Relaxed structures from a DFT study of MoF5 adsorbed on Si-terminated tetragonal MoSi2(112) precovered with 3.2 N(CH3)2 per nm²

They can include metastable forms and reference structures, such as a clean host or a free molecule. Learned potentials proposed many of the starting structures, and made any amorphous part.

A slab (C8F5H24Mo25N4Si60, net moment 1.9 μB), relaxed in rev-vdW-DF2 with the first 48 atoms held:
126
Lattice="12.8556 0 0 -3.222 9.6417 0 0 0 27.5" pbc="T T F"
Si 3.178 3.18 6
Si 9.606 3.18 6
Si -0.039 6.394 6
Si 6.389 6.394 6
Si 3.172 9.608 6
Si 9.6 9.608 6
Si 5.609 2.397 6.673
Si 12.036 2.397 6.673
Si 2.392 5.611 6.673
Si 8.82 5.611 6.673
Si -0.825 8.825 6.673
Si 5.603 8.825 6.673
Mo 1.581 1.583 7.321
Mo 8.009 1.583 7.321
Mo 4.793 4.797 7.321
Mo 11.22 4.797 7.321
Mo 1.576 8.011 7.321
Mo 8.004 8.011 7.321
Si 3.982 0.769 7.968
Si 10.41 0.769 7.968
Si 0.765 3.983 7.968
Si 7.193 3.983 7.968
Si 3.977 7.197 7.968
Si 10.404 7.197 7.968
Si 3.196 3.199 8.641
Si 9.624 3.199 8.641
Si -0.02 6.413 8.641
Si 6.407 6.413 8.641
Si 3.191 9.627 8.641
Si 9.619 9.627 8.641
Mo 5.597 2.385 9.289
Mo 12.024 2.385 9.289
Mo 2.38 5.599 9.289
Mo 8.808 5.599 9.289
Mo -0.836 8.813 9.289
Mo 5.591 8.813 9.289
Si 1.57 1.571 9.937
Si 7.997 1.571 9.937
Si 4.781 4.785 9.937
Si 11.209 4.785 9.937
Si 1.564 7.999 9.937
Si 7.992 7.999 9.937
Si 4 0.787 10.609
Si 10.428 0.787 10.609
Si 0.784 4.001 10.609
Si 7.212 4.001 10.609
Si 3.995 7.215 10.609
Si 10.423 7.215 10.609
Mo -0.018 6.406 11.248
Mo 6.392 6.413 11.247
Mo 9.614 9.625 11.245
Mo 3.197 3.201 11.263
Mo 9.627 3.196 11.25
Mo 3.198 9.613 11.275
Si 2.405 5.609 11.83
Si 5.619 2.405 11.882
Si 12.045 2.401 11.862
Si 8.806 5.615 11.874
Si -0.829 8.836 11.864
Si 5.587 8.843 11.857
Si 4.816 4.803 12.697
Si 11.22 4.78 12.736
Si 1.553 8.006 12.72
Si 8.034 7.986 12.674
Si 1.568 1.562 12.799
Si 8.007 1.574 12.809
Mo 3.997 0.779 13.123
Mo 10.463 0.807 13.145
Mo 0.794 4.005 13.136
Mo 7.229 4.02 13.134
Mo 10.433 7.222 13.127
Mo 3.999 7.231 13.23
Si 3.209 3.158 13.829
Si 9.614 3.161 13.836
Si -0.059 6.379 13.82
Si 9.603 9.551 13.834
Si 3.126 9.604 13.871
Si 6.34 6.22 14.078
Si 2.349 5.649 14.329
Si 6.015 8.626 14.32
Si -0.688 2.397 14.497
Si 5.697 2.365 14.515
Si 9.005 5.59 14.488
Si -0.67 8.768 14.492
F 5.759 5.957 15.733
Mo 3.962 7.298 16.033
F 2.433 5.745 16.075
F 5.556 8.678 16.089
N -0.721 2.369 16.229
N 8.902 5.706 16.219
H 9.214 7.793 16.24
N -0.662 8.73 16.223
H 2.972 1.149 16.313
N 5.738 2.443 16.258
H 10.805 0.742 16.352
H 7.54 1.344 16.392
H 0.589 4.007 16.398
H 3.978 3.593 16.464
H 8.566 3.656 16.521
H -1.148 6.688 16.469
F 2.548 8.424 16.597
C 8.79 7.001 16.876
C 2.907 0.279 16.983
C 11.343 1.436 17.011
C 6.735 1.724 17.039
C 0.006 3.333 17.039
C -0.706 7.524 17.034
C 4.797 3.189 17.076
C 8.48 4.606 17.066
H 7.731 7.245 17.093
H 7.432 4.729 17.395
H 0.308 7.234 17.367
H 3.881 0.158 17.49
H 6.284 0.863 17.562
H 10.598 1.97 17.632
H -0.691 3.944 17.645
H 5.279 4.045 17.58
H 11.989 0.847 17.691
H 0.701 2.823 17.733
F 4.421 6.541 17.727
H 2.136 0.484 17.75
H 7.186 2.386 17.798
H 9.337 6.992 17.835
H 4.358 2.537 17.854
H -1.325 7.692 17.933
H 9.121 4.549 17.966

A slab (C8F5H24Mo25N4Si60, net moment 1.9 μB), relaxed in rev-vdW-DF2 with the first 48 atoms held:
126
Lattice="12.8556 0 0 -3.222 9.6417 0 0 0 27.5" pbc="T T F"
Si 3.178 3.18 6
Si 9.606 3.18 6
Si -0.039 6.394 6
Si 6.389 6.394 6
Si 3.172 9.608 6
Si 9.6 9.608 6
Si 5.609 2.397 6.673
Si 12.036 2.397 6.673
Si 2.392 5.611 6.673
Si 8.82 5.611 6.673
Si -0.825 8.825 6.673
Si 5.603 8.825 6.673
Mo 1.581 1.583 7.321
Mo 8.009 1.583 7.321
Mo 4.793 4.797 7.321
Mo 11.22 4.797 7.321
Mo 1.576 8.011 7.321
Mo 8.004 8.011 7.321
Si 3.982 0.769 7.968
Si 10.41 0.769 7.968
Si 0.765 3.983 7.968
Si 7.193 3.983 7.968
Si 3.977 7.197 7.968
Si 10.404 7.197 7.968
Si 3.196 3.199 8.641
Si 9.624 3.199 8.641
Si -0.02 6.413 8.641
Si 6.407 6.413 8.641
Si 3.191 9.627 8.641
Si 9.619 9.627 8.641
Mo 5.597 2.385 9.289
Mo 12.024 2.385 9.289
Mo 2.38 5.599 9.289
Mo 8.808 5.599 9.289
Mo -0.836 8.813 9.289
Mo 5.591 8.813 9.289
Si 1.57 1.571 9.937
Si 7.997 1.571 9.937
Si 4.781 4.785 9.937
Si 11.209 4.785 9.937
Si 1.564 7.999 9.937
Si 7.992 7.999 9.937
Si 4 0.787 10.609
Si 10.428 0.787 10.609
Si 0.784 4.001 10.609
Si 7.212 4.001 10.609
Si 3.995 7.215 10.609
Si 10.423 7.215 10.609
Mo -0.018 6.406 11.248
Mo 6.392 6.413 11.247
Mo 9.615 9.625 11.245
Mo 3.197 3.201 11.263
Mo 9.627 3.196 11.25
Mo 3.198 9.613 11.275
Si 2.405 5.609 11.83
Si 5.619 2.405 11.883
Si 12.046 2.401 11.862
Si 8.806 5.615 11.874
Si -0.829 8.836 11.864
Si 5.587 8.843 11.857
Si 4.816 4.804 12.696
Si 11.22 4.78 12.735
Si 1.553 8.007 12.72
Si 8.033 7.986 12.673
Si 1.567 1.562 12.8
Si 8.007 1.574 12.811
Mo 3.997 0.779 13.123
Mo 10.463 0.808 13.144
Mo 0.794 4.005 13.136
Mo 7.229 4.021 13.134
Mo 10.433 7.222 13.127
Mo 3.998 7.231 13.23
Si 3.208 3.16 13.828
Si 9.613 3.162 13.835
Si -0.061 6.38 13.819
Si 9.602 9.552 13.835
Si 3.125 9.607 13.871
Si 6.339 6.221 14.079
Si 2.343 5.656 14.328
Si 6.014 8.627 14.319
Si -0.698 2.408 14.497
Si 5.689 2.372 14.518
Si 9.001 5.595 14.488
Si -0.673 8.768 14.492
F 5.757 5.958 15.734
Mo 3.962 7.301 16.033
F 2.43 5.751 16.074
F 5.557 8.679 16.089
N -0.734 2.382 16.229
N 8.896 5.708 16.219
N -0.662 8.729 16.224
H 10.732 0.805 16.35
H 2.939 1.153 16.317
N 5.721 2.443 16.261
H 9.258 7.787 16.252
H 7.518 1.337 16.401
H 0.631 3.973 16.4
H 3.961 3.595 16.461
H 8.501 3.667 16.506
H -1.117 6.679 16.469
F 2.55 8.431 16.596
C 8.813 7.002 16.882
C 2.897 0.28 16.983
C 11.305 1.47 17.01
C 6.716 1.726 17.046
C 0.027 3.317 17.04
C -0.685 7.52 17.034
C 4.779 3.192 17.076
C 8.447 4.614 17.059
H 7.76 7.27 17.097
H 7.405 4.766 17.395
H 0.335 7.245 17.361
H 3.879 0.173 17.479
H 6.261 0.872 17.577
H 10.59 2.026 17.647
H 5.261 4.047 17.579
H 11.935 0.847 17.674
H 0.706 2.78 17.73
H -0.646 3.949 17.651
F 4.418 6.543 17.727
H 2.132 0.469 17.761
H 7.171 2.392 17.8
H 9.355 6.975 17.843
H 4.338 2.541 17.854
H -1.302 7.679 17.936
H 9.091 4.531 17.956

A slab (C8F5H24Mo25N4Si60), relaxed in rev-vdW-DF2 with the first 48 atoms held:
126
Lattice="12.8556 0 0 -3.222 9.6417 0 0 0 27.5" pbc="T T F"
Si 3.178 3.18 6
Si 9.606 3.18 6
Si -0.039 6.394 6
Si 6.389 6.394 6
Si 3.172 9.608 6
Si 9.6 9.608 6
Si 5.609 2.397 6.673
Si 12.036 2.397 6.673
Si 2.392 5.611 6.673
Si 8.82 5.611 6.673
Si -0.825 8.825 6.673
Si 5.603 8.825 6.673
Mo 1.581 1.583 7.321
Mo 8.009 1.583 7.321
Mo 4.793 4.797 7.321
Mo 11.22 4.797 7.321
Mo 1.576 8.011 7.321
Mo 8.004 8.011 7.321
Si 3.982 0.769 7.968
Si 10.41 0.769 7.968
Si 0.765 3.983 7.968
Si 7.193 3.983 7.968
Si 3.977 7.197 7.968
Si 10.404 7.197 7.968
Si 3.196 3.199 8.641
Si 9.624 3.199 8.641
Si -0.02 6.413 8.641
Si 6.407 6.413 8.641
Si 3.191 9.627 8.641
Si 9.619 9.627 8.641
Mo 5.597 2.385 9.289
Mo 12.024 2.385 9.289
Mo 2.38 5.599 9.289
Mo 8.808 5.599 9.289
Mo -0.836 8.813 9.289
Mo 5.591 8.813 9.289
Si 1.57 1.571 9.937
Si 7.997 1.571 9.937
Si 4.781 4.785 9.937
Si 11.209 4.785 9.937
Si 1.564 7.999 9.937
Si 7.992 7.999 9.937
Si 4 0.787 10.609
Si 10.428 0.787 10.609
Si 0.784 4.001 10.609
Si 7.212 4.001 10.609
Si 3.995 7.215 10.609
Si 10.423 7.215 10.609
Mo 9.616 3.189 11.247
Mo -0.03 6.414 11.248
Mo 9.612 9.619 11.24
Mo 3.22 3.197 11.336
Mo 6.412 6.411 11.255
Mo 3.18 9.633 11.285
Si 5.594 2.414 11.906
Si 12.023 2.412 11.877
Si 2.396 5.595 11.912
Si 8.841 5.619 11.86
Si -0.829 8.813 11.867
Si 5.602 8.822 11.894
Si 1.524 1.542 12.63
Si 8.059 1.57 12.646
Si 4.835 4.85 12.606
Si 1.555 8.008 12.662
Si 7.995 7.985 12.74
Si 11.201 4.762 12.802
Mo 10.446 0.792 13.138
Mo 0.783 4 13.146
Mo 7.272 4.034 13.126
Mo 3.99 7.223 13.132
Mo 10.425 7.216 13.134
Mo 3.987 0.801 13.229
Si 9.622 3.12 13.85
Si -0.106 6.419 13.815
Si 9.581 9.572 13.81
Si 6.363 6.317 13.856
Si 3.19 9.498 13.905
Si 2.939 3.07 13.974
Si 6.113 2.289 14.355
Si -0.63 2.354 14.532
Si 8.974 5.59 14.515
Si 2.171 6.022 14.536
Si 5.936 8.642 14.523
Si -0.892 8.903 14.477
F 3.839 3.573 15.326
Mo 4.509 1.163 15.777
F -1.056 8.731 16.101
H 8.376 1.092 16.19
N -0.5 2.133 16.238
N 8.963 5.457 16.243
H 11.226 0.355 16.338
N 2.135 6.056 16.262
H 4.234 6.141 16.336
N 5.873 8.747 16.257
H 0.788 3.777 16.444
H 7.443 3.989 16.35
F 1.779 9.111 16.447
H 0.041 5.969 16.525
H 10.436 6.947 16.489
H 6.7 6.846 16.637
F 2.991 1.612 16.81
C 8.479 0.258 16.903
C 11.852 0.99 16.979
C 8.205 4.46 16.985
C 3.37 6.221 17.01
F 5.632 2.049 17.107
C 0.255 3.053 17.072
C 0.95 6.225 17.089
C 9.886 6.206 17.081
C 6.379 7.748 17.179
H 7.473 0.017 17.291
H 12.695 0.39 17.372
H 8.87 3.667 17.38
H 0.857 7.269 17.43
H 3.396 7.209 17.503
H 10.616 5.528 17.566
H 9.098 0.612 17.745
H 1.004 2.505 17.666
H 7.258 8.133 17.733
H 11.244 1.326 17.839
H -0.418 3.595 17.764
H 7.693 4.926 17.846
H 3.46 5.434 17.781
H 9.341 6.736 17.884
H 5.616 7.463 17.924
H 1.006 5.567 17.974

A slab (C8F5H24Mo25N4Si60, net moment 1.9 μB), relaxed in rev-vdW-DF2 with the first 48 atoms held:
126
Lattice="12.8556 0 0 -3.222 9.6417 0 0 0 27.5" pbc="T T F"
Si 3.178 3.18 6
Si 9.606 3.18 6
Si -0.039 6.394 6
Si 6.389 6.394 6
Si 3.172 9.608 6
Si 9.6 9.608 6
Si 5.609 2.397 6.673
Si 12.036 2.397 6.673
Si 2.392 5.611 6.673
Si 8.82 5.611 6.673
Si -0.825 8.825 6.673
Si 5.603 8.825 6.673
Mo 1.581 1.583 7.321
Mo 8.009 1.583 7.321
Mo 4.793 4.797 7.321
Mo 11.22 4.797 7.321
Mo 1.576 8.011 7.321
Mo 8.004 8.011 7.321
Si 3.982 0.769 7.968
Si 10.41 0.769 7.968
Si 0.765 3.983 7.968
Si 7.193 3.983 7.968
Si 3.977 7.197 7.968
Si 10.404 7.197 7.968
Si 3.196 3.199 8.641
Si 9.624 3.199 8.641
Si -0.02 6.413 8.641
Si 6.407 6.413 8.641
Si 3.191 9.627 8.641
Si 9.619 9.627 8.641
Mo 5.597 2.385 9.289
Mo 12.024 2.385 9.289
Mo 2.38 5.599 9.289
Mo 8.808 5.599 9.289
Mo -0.836 8.813 9.289
Mo 5.591 8.813 9.289
Si 1.57 1.571 9.937
Si 7.997 1.571 9.937
Si 4.781 4.785 9.937
Si 11.209 4.785 9.937
Si 1.564 7.999 9.937
Si 7.992 7.999 9.937
Si 4 0.787 10.609
Si 10.428 0.787 10.609
Si 0.784 4.001 10.609
Si 7.212 4.001 10.609
Si 3.995 7.215 10.609
Si 10.423 7.215 10.609
Mo -0.018 6.406 11.248
Mo 6.391 6.413 11.247
Mo 9.614 9.625 11.245
Mo 3.197 3.201 11.263
Mo 9.627 3.196 11.251
Mo 3.198 9.613 11.275
Si 2.405 5.609 11.83
Si 5.62 2.405 11.882
Si 12.046 2.401 11.862
Si 8.806 5.615 11.873
Si -0.829 8.836 11.865
Si 5.587 8.843 11.857
Si 4.816 4.804 12.696
Si 11.22 4.781 12.736
Si 1.553 8.007 12.721
Si 8.033 7.986 12.674
Si 1.567 1.562 12.801
Si 8.007 1.574 12.81
Mo 3.997 0.78 13.123
Mo 10.463 0.808 13.144
Mo 0.794 4.005 13.136
Mo 7.229 4.021 13.134
Mo 10.433 7.222 13.126
Mo 3.998 7.231 13.23
Si 3.208 3.159 13.828
Si 9.613 3.163 13.835
Si -0.06 6.38 13.82
Si 9.602 9.552 13.834
Si 3.125 9.607 13.871
Si 6.339 6.221 14.078
Si 2.349 5.65 14.329
Si 6.014 8.627 14.319
Si -0.699 2.408 14.497
Si 5.689 2.373 14.517
Si 8.999 5.596 14.488
Si -0.672 8.767 14.492
F 5.758 5.958 15.733
Mo 3.961 7.3 16.033
F 2.434 5.745 16.074
F 5.554 8.681 16.088
N -0.734 2.38 16.229
N 8.891 5.716 16.218
H 9.235 7.799 16.24
N -0.665 8.73 16.223
H 10.717 0.817 16.349
H 2.952 1.152 16.313
N 5.724 2.447 16.259
H 7.523 1.343 16.397
H 0.648 3.957 16.401
H 3.959 3.591 16.463
H 8.519 3.673 16.518
H -1.133 6.684 16.47
F 2.547 8.427 16.598
C 8.797 7.014 16.875
C 2.898 0.281 16.982
C 11.301 1.471 17.01
C 6.72 1.729 17.043
C 0.04 3.304 17.041
C -0.698 7.523 17.035
C 4.781 3.192 17.076
C 8.453 4.622 17.065
H 7.742 7.274 17.089
H 7.409 4.764 17.398
H 0.319 7.242 17.367
H 3.875 0.167 17.485
H 6.267 0.872 17.57
H 5.26 4.051 17.576
H 11.929 0.837 17.666
H 10.596 2.03 17.656
H 0.716 2.758 17.726
H -0.624 3.941 17.658
F 4.421 6.544 17.727
H 2.129 0.478 17.753
H 7.174 2.393 17.799
H 9.341 6.996 17.836
H 4.345 2.54 17.857
H -1.317 7.687 17.934
H 9.097 4.552 17.963

A slab (C8F5H24Mo25N4Si60, net moment 2 μB), relaxed in rev-vdW-DF2 with the first 48 atoms held:
126
Lattice="12.8556 0 0 -3.222 9.6417 0 0 0 27.5" pbc="T T F"
Si 3.178 3.18 6
Si 9.606 3.18 6
Si -0.039 6.394 6
Si 6.389 6.394 6
Si 3.172 9.608 6
Si 9.6 9.608 6
Si 5.609 2.397 6.673
Si 12.036 2.397 6.673
Si 2.392 5.611 6.673
Si 8.82 5.611 6.673
Si -0.825 8.825 6.673
Si 5.603 8.825 6.673
Mo 1.581 1.583 7.321
Mo 8.009 1.583 7.321
Mo 4.793 4.797 7.321
Mo 11.22 4.797 7.321
Mo 1.576 8.011 7.321
Mo 8.004 8.011 7.321
Si 3.982 0.769 7.968
Si 10.41 0.769 7.968
Si 0.765 3.983 7.968
Si 7.193 3.983 7.968
Si 3.977 7.197 7.968
Si 10.404 7.197 7.968
Si 3.196 3.199 8.641
Si 9.624 3.199 8.641
Si -0.02 6.413 8.641
Si 6.407 6.413 8.641
Si 3.191 9.627 8.641
Si 9.619 9.627 8.641
Mo 5.597 2.385 9.289
Mo 12.024 2.385 9.289
Mo 2.38 5.599 9.289
Mo 8.808 5.599 9.289
Mo -0.836 8.813 9.289
Mo 5.591 8.813 9.289
Si 1.57 1.571 9.937
Si 7.997 1.571 9.937
Si 4.781 4.785 9.937
Si 11.209 4.785 9.937
Si 1.564 7.999 9.937
Si 7.992 7.999 9.937
Si 4 0.787 10.609
Si 10.428 0.787 10.609
Si 0.784 4.001 10.609
Si 7.212 4.001 10.609
Si 3.995 7.215 10.609
Si 10.423 7.215 10.609
Mo 3.197 3.195 11.237
Mo 9.617 3.2 11.251
Mo -0.021 6.409 11.255
Mo 6.407 6.406 11.254
Mo 3.19 9.628 11.254
Mo 9.621 9.626 11.258
Si 5.615 2.408 11.846
Si 5.612 8.834 11.838
Si 12.038 2.412 11.879
Si 2.391 5.616 11.867
Si 8.831 5.613 11.869
Si -0.826 8.828 11.869
Si 1.588 1.569 12.746
Si 8.019 1.584 12.729
Si 4.779 4.793 12.739
Si 11.213 4.775 12.796
Si 1.574 7.999 12.754
Si 8.007 8.001 12.763
Mo 4.021 0.797 13.136
Mo 10.436 0.792 13.127
Mo 0.808 4.01 13.145
Mo 4.002 7.223 13.132
Mo 10.428 7.216 13.143
Mo 7.23 4.027 13.169
Si 3.172 3.153 13.814
Si -0.026 6.347 13.838
Si 6.366 6.385 13.835
Si 3.187 9.574 13.846
Si 9.62 9.573 13.841
Si 9.612 3.139 13.852
Si 5.669 2.4 14.298
Si 5.692 8.83 14.375
Si -0.617 2.306 14.503
Si 2.558 5.581 14.503
Si 8.893 5.668 14.511
Si -0.598 8.706 14.479
F 5.606 8.842 16.125
H 2.303 1.247 16.195
N -0.733 2.331 16.245
N 2.707 5.423 16.222
N 8.714 5.761 16.229
N -0.53 8.814 16.217
H -0.944 4.429 16.278
H 1.453 3.731 16.383
H 7.228 4.27 16.36
H 4.071 7.013 16.364
H 10.096 7.343 16.395
H 12.287 0.247 16.537
F 8.608 1.948 16.597
H -0.224 6.76 16.594
C 2.723 0.48 16.862
C 11.663 3.552 16.896
F 2.922 9.433 16.95
H 10.566 3.541 17.045
C 2.115 4.351 17.003
C 7.74 5.002 16.998
C 3.634 6.232 16.996
C 9.414 6.754 17.026
H 3.753 0.781 17.137
C 11.922 1.144 17.059
C -0.101 7.734 17.091
H 10.857 0.985 17.311
H 2.905 3.701 17.431
H 4.451 5.608 17.404
H 6.982 5.68 17.438
H 0.963 7.844 17.373
Mo 7.757 0.561 17.519
H 8.694 7.447 17.505
H 2.113 0.456 17.784
H 8.227 4.456 17.825
H 1.528 4.761 17.846
H 9.999 6.27 17.831
H 3.119 6.714 17.848
H -0.709 3.67 17.882
H -0.372 1.237 18.007
H -0.704 7.729 18.018
F 6.859 1.756 18.7
F 5.517 9.279 18.8

A slab (C8F5H24Mo25N4Si60, net moment 1.3 μB), relaxed in rev-vdW-DF2 with the first 48 atoms held:
126
Lattice="12.8556 0 0 -3.222 9.6417 0 0 0 30" pbc="T T F"
Si 3.178 3.18 6
Si 9.606 3.18 6
Si -0.039 6.394 6
Si 6.389 6.394 6
Si 3.172 9.608 6
Si 9.6 9.608 6
Si 5.609 2.397 6.673
Si 12.036 2.397 6.673
Si 2.392 5.611 6.673
Si 8.82 5.611 6.673
Si -0.825 8.825 6.673
Si 5.603 8.825 6.673
Mo 1.581 1.583 7.321
Mo 8.009 1.583 7.321
Mo 4.793 4.797 7.321
Mo 11.22 4.797 7.321
Mo 1.576 8.011 7.321
Mo 8.004 8.011 7.321
Si 3.982 0.769 7.968
Si 10.41 0.769 7.968
Si 0.765 3.983 7.968
Si 7.193 3.983 7.968
Si 3.977 7.197 7.968
Si 10.404 7.197 7.968
Si 3.196 3.199 8.641
Si 9.624 3.199 8.641
Si -0.02 6.413 8.641
Si 6.407 6.413 8.641
Si 3.191 9.627 8.641
Si 9.619 9.627 8.641
Mo 5.597 2.385 9.289
Mo 12.024 2.385 9.289
Mo 2.38 5.599 9.289
Mo 8.808 5.599 9.289
Mo -0.836 8.813 9.289
Mo 5.591 8.813 9.289
Si 1.57 1.571 9.937
Si 7.997 1.571 9.937
Si 4.781 4.785 9.937
Si 11.209 4.785 9.937
Si 1.564 7.999 9.937
Si 7.992 7.999 9.937
Si 4 0.787 10.609
Si 10.428 0.787 10.609
Si 0.784 4.001 10.609
Si 7.212 4.001 10.609
Si 3.995 7.215 10.609
Si 10.423 7.215 10.609
Mo 3.195 3.193 11.243
Mo 9.62 3.196 11.258
Mo -0.021 6.41 11.25
Mo 6.407 6.406 11.251
Mo 3.19 9.623 11.253
Mo 9.612 9.627 11.258
Si 5.615 2.403 11.846
Si 5.607 8.84 11.846
Si 12.041 2.406 11.874
Si 2.391 5.619 11.867
Si 8.821 5.623 11.879
Si -0.819 8.828 11.869
Si 8.012 1.582 12.728
Si 4.778 4.796 12.73
Si 1.585 1.564 12.764
Si 11.228 4.782 12.77
Si 1.575 7.999 12.773
Si 8.017 7.992 12.756
Mo 4.015 0.799 13.147
Mo 0.805 4.004 13.139
Mo 4.006 7.226 13.139
Mo 10.44 7.224 13.147
Mo 10.445 0.81 13.163
Mo 7.222 4.017 13.153
Si 3.18 3.159 13.817
Si 9.623 3.158 13.842
Si -0.021 6.341 13.835
Si 3.193 9.588 13.847
Si 9.63 9.573 13.842
Si 6.392 6.337 13.853
Si 5.682 2.402 14.302
Si 5.767 8.756 14.292
Si -0.591 2.332 14.509
Si 2.579 5.539 14.5
Si 9.052 5.531 14.511
Si -0.624 8.743 14.504
N -0.768 2.374 16.235
N 2.714 5.499 16.228
N 8.797 5.59 16.233
N -0.523 8.717 16.234
H 3.505 1.021 16.338
H 9.174 7.664 16.324
H 11.423 0.382 16.441
H -0.164 4.391 16.361
H 3.241 7.539 16.353
H 2.16 3.472 16.468
H 8.288 3.552 16.479
H -1.353 6.788 16.466
C -0.723 3.646 16.947
C 8.634 6.885 16.882
H 7.563 7.173 16.934
C 3.272 0.175 17
C 11.417 1.33 16.996
C 2.649 4.282 17.029
C 8.124 4.523 16.966
H 7.03 4.694 17.029
C 3.251 6.632 16.974
H 11.113 4.042 17.123
C -0.837 7.559 17.056
H 10.361 1.593 17.207
H 3.661 3.954 17.331
H 4.288 6.441 17.308
H 0.086 7.117 17.481
H 0.983 9.505 17.51
H 2.566 0.522 17.777
H -0.228 3.521 17.925
H 2.642 6.815 17.878
H 9.022 6.851 17.915
H -1.491 7.846 17.899
H 11.93 1.177 17.962
H 2.074 4.459 17.954
H 8.514 4.469 17.997
F 5.075 4.552 19.509
F 3.775 2.288 19.895
F 6.869 2.77 20.244
Mo 5.15 3.128 20.809
F 5.232 1.675 22.038
F 4.793 4.312 22.163

A slab (C8H24Mo24N4Si60), relaxed in rev-vdW-DF2 with the first 48 atoms held:
120
Lattice="12.8556 0 0 -3.222 9.6417 0 0 0 27.5" pbc="T T F"
Si 3.178 3.18 6
Si 9.606 3.18 6
Si -0.039 6.394 6
Si 6.389 6.394 6
Si 3.172 9.608 6
Si 9.6 9.608 6
Si 5.609 2.397 6.673
Si 12.036 2.397 6.673
Si 2.392 5.611 6.673
Si 8.82 5.611 6.673
Si -0.825 8.825 6.673
Si 5.603 8.825 6.673
Mo 1.581 1.583 7.321
Mo 8.009 1.583 7.321
Mo 4.793 4.797 7.321
Mo 11.22 4.797 7.321
Mo 1.576 8.011 7.321
Mo 8.004 8.011 7.321
Si 3.982 0.769 7.968
Si 10.41 0.769 7.968
Si 0.765 3.983 7.968
Si 7.193 3.983 7.968
Si 3.977 7.197 7.968
Si 10.404 7.197 7.968
Si 3.196 3.199 8.641
Si 9.624 3.199 8.641
Si -0.02 6.413 8.641
Si 6.407 6.413 8.641
Si 3.191 9.627 8.641
Si 9.619 9.627 8.641
Mo 5.597 2.385 9.289
Mo 12.024 2.385 9.289
Mo 2.38 5.599 9.289
Mo 8.808 5.599 9.289
Mo -0.836 8.813 9.289
Mo 5.591 8.813 9.289
Si 1.57 1.571 9.937
Si 7.997 1.571 9.937
Si 4.781 4.785 9.937
Si 11.209 4.785 9.937
Si 1.564 7.999 9.937
Si 7.992 7.999 9.937
Si 4 0.787 10.609
Si 10.428 0.787 10.609
Si 0.784 4.001 10.609
Si 7.212 4.001 10.609
Si 3.995 7.215 10.609
Si 10.423 7.215 10.609
Mo -0.018 6.406 11.247
Mo 3.194 3.197 11.258
Mo 9.632 3.19 11.252
Mo 6.399 6.416 11.26
Mo 3.196 9.618 11.259
Mo 9.607 9.626 11.252
Si 2.395 5.619 11.84
Si 5.602 8.837 11.843
Si 5.607 2.407 11.872
Si 12.045 2.397 11.86
Si 8.821 5.621 11.875
Si -0.821 8.836 11.863
Si 8.008 1.581 12.736
Si 4.806 4.782 12.736
Si 11.236 4.786 12.737
Si 1.569 8.001 12.744
Si 8.025 7.987 12.739
Si 1.576 1.561 12.787
Mo 4.01 0.783 13.125
Mo 7.226 4.004 13.12
Mo -2.409 7.225 13.129
Mo 10.45 0.809 13.179
Mo 0.797 4.007 13.156
Mo 4.016 7.236 13.18
Si 9.61 3.147 13.823
Si -0.033 6.373 13.83
Si 3.166 9.585 13.839
Si 9.632 9.553 13.841
Si 3.227 3.109 13.853
Si 6.442 6.308 13.865
Si 2.524 5.533 14.282
Si 5.825 8.714 14.285
Si -0.627 2.334 14.497
Si 5.874 2.277 14.485
Si 9.148 5.469 14.479
Si -0.624 8.762 14.485
N -0.677 2.348 16.236
N 5.855 2.387 16.23
H 5.13 4.367 16.174
N 9.053 5.519 16.226
H 8.612 7.578 16.249
N -0.636 8.775 16.22
H 3.394 1.074 16.32
H 10.979 0.625 16.392
H 0.481 4.097 16.375
H -1.501 6.86 16.443
H 6.589 0.444 16.584
H 9.524 3.493 16.552
C 8.422 6.672 16.847
C 5.246 3.533 16.883
H 7.32 6.544 16.933
C 2.913 0.331 16.972
C 11.528 1.326 17.036
C -0.001 3.359 17.031
C 8.983 4.318 17.04
C 6.327 1.36 17.137
C -1.145 7.702 17.054
H 7.942 3.988 17.218
H 4.243 3.285 17.29
H 2.003 0.787 17.414
H 12.269 0.754 17.631
H 7.231 1.692 17.686
H 10.808 1.777 17.746
H 0.775 2.906 17.679
H -0.72 3.89 17.685
H 5.868 3.889 17.725
H -0.358 7.335 17.741
H -1.992 8.055 17.673
H 3.601 0.089 17.803
H 5.557 1.098 17.886
H 8.825 6.833 17.862
H 9.459 4.501 18.022
